NiCo3Hf6Si6 [Cm]; optB88-vdW (remark: doubtful: it includes the strain energy of another functional's geometry); energy of mixing from Hf3Co2Si3 and Hf3Ni2Si3 in the Cmcm structure: 0.954 meV/atom